First-principles data

- DB_In (back bonds to 2 As + 1 O) near the Al2O3/InAs interface on the In-terminated (001) face of InAs, 0.7 Å into the InAs from interface 2, the lower cation-terminated (001) face of InAs against Al2O3, total charge 0, reaction: among the atoms of In• + HF, a step that breaks In-As and F-H and forms In-O, In-H and Al-F: r2SCAN+rVV10 (remark: one path at one site in one model; a more direct path may be much lower; not checked against measurements) Ea,fwd 0.07 eV
- the aqueous cleavage of the Ge-Si bond of Ge(SiH3)3-SiH3 (a cluster model of SiGe) by NH2O⁻, 3 further explicit waters, etchant at 1 mol/L, direct path with no adduct: r2SCAN-D4/SMD//B3LYP-D4 (remark: this method missed its lab check; rough, as its top isn't a saddle; ωB97M-V's barriers for Ge and SiGe are far above those from measured etch rates) effective activation Gibbs energy at 25 °C (maximum rise above the lowest preceding minimum, reactants included) 150.8 kJ mol⁻¹, base-10 logarithm of the per-bond Eyring rate in s⁻¹ at 25 °C and an etchant concentration of 1 mol L⁻¹ -13.6
- Si(110) with a full monolayer of H, one bound to each top Si atom, O atom (in HO4Ru; bonded to Ru, and to Si of the surface; O-Ru 2.05 Å, O-surface Si 1.61 Å; one of 2 alike) of reacted RuO4 (split into HO3Ru (with H from the slab, on Si) and O (on Si)), adsorbed at a surface density of 0.80 × 10¹⁴ per cm²: r2SCAN on r2SCAN+rVV10 geometries (remark: other products may be lower) Bader charge on O in the ground state -1.29 e, Bader charge on O in the core-hole state, including the charge of the hole -0.81 e, screening electrons gained by the adsorbate with the core hole (Bader count, which overstates charge transfer) 0.53, difference between the highest and lowest initial-state O 1s shifts of like atoms 0.28 eV
- monoclinic hafnium dioxide [P21/c], zirconium-barium pair (Zr_{Hf}–Ba_{Hf}), charge -1, spin 1/2, about C1 symmetry, nucleus: Hf with 7 O at 1.98 to 2.31 Å, 2.29 Å from the atom with the most spin: r2SCAN on HSE06 geometries (remark: this charge is never the stable one) integrated spin magnetization in the atom's Voronoi volume -0.011 electrons
- (0001)-cut slab of B4 (wurtzite, P63mc) ZnO with 6 cationic layers and vacuum on both sides, adsorption of OH⁻ at the positive polar face and H⁺ at the opposite face, each at an areal density of 3 per 36 Å², 2×2 cell: LDA on r2SCAN+rVV10 geometries (remark: not checked against measurements; unsure, as the film's gap is nearly or fully closed in r2SCAN+rVV10; sensitive to the arrangement of H) vacuum level offset ΔE_vac (positive polar face minus negative polar face) 1.91 eV
- α-In2Se3-like monolayer Ga2O3, polar starting point (bottom metal in tetrahedra, top metal in octahedra), relaxed: PBEsol with spin-orbit coupling (remark: not checked against measurements) absolute K-point VBM position (referenced to the vacuum above) -8.568 eV, E_CBM(Γ) − E_vac (top side) -7.113 eV
- cubic GaP (gallium monophosphide) [F-43m], C_P at the Ga-core Lomer edge dislocation, Burgers vector 1/2⟨110⟩, line along ⟨110⟩, glide plane (001), core structure: 5/7 ring, one defect per 15.4 Å of line: HSE06 on r2SCAN geometries (remark: the same calculation in r2SCAN missed its lab check in Si; includes the potential of a charged line, which depends on the cell; the crystal between the cell's cores is strongly sheared) dislocation binding energy of the defect with charge -1, positive if attractive 0.21 eV
- TiC(100)-supported Sb_4 cluster (bare support), minimum-energy piled-up or vertical arrangement: r2SCAN+rVV10 minimum Sb–Sb distance within the cluster 2.81 angstrom, distance to the nearest surface C atom 2.16 angstrom, cluster charge by Bader (QTAIM) partitioning 0.52 e, sum of the Hirshfeld spin moments of the cluster atoms 0.0 Bohr magnetons, E_adh (vs. isolated cluster at its as-adsorbed geometry, positive if bound) 5.72 eV
- cubic Nb (columbium) [Im-3m], interstitial N atom at a coherent twin interface on the (112) plane, after a lateral shift from the ideal structure: RPBE on r2SCAN geometries (remark: not checked against measurements; may be too low, as whole planes slid; may not be converged with the cell's size) E_seg at the most favorable fault site, negative for attraction to the fault 0.089 eV
- In-doped ZnSe (F-43m, 3.4×10²⁰ cm⁻³, 1.56% of Zn sites substituted), non-SOC calculation, ordered array of neutral impurities, host at its undoped r2SCAN lattice constants: DFT (r2SCAN) (remark: not checked against measurements; one dopant per cell can't show mixed charge states) ratio of free-electron concentration to dopant concentration 1
- reaction MoI4* + Si* → MoI3* + SiI* on Si-terminated tetragonal MoSi2(112) precovered with 16.9 Si per nm², cell cross-section 1.24 nm^2: harmonic transition-state theory on rev-vdW-DF2 (remark: this method missed its lab check on clean surfaces' barriers; the surface itself rearranges; the layer rearranges into a lower form than its reference; the layer has a lower arrangement that the search missed; the barrier may be too high, as the path starts above the reactants' lowest state; may be too fast, as any rise to the separated fragments isn't counted) lg(kf/s⁻¹) at 200 °C, site-normalised, unit coverages 0.2, lg(kf/s⁻¹) at 300 °C, site-normalised, unit coverages 2.4, lg(kf/s⁻¹) at 400 °C, site-normalised, unit coverages 3.9
- tetragonal (P42/nmc) phase of Hf0.5Zr0.5O2 with cation-site Y on 3.12% of cation sites and anion-site H on 1.56% of anion sites, cell and ions relaxed to zero stress, single Zr16Hf15YO63H SQS cell: r2SCAN+rVV10 average bond distance of Zr to its bonded neighbors 2.154 angstrom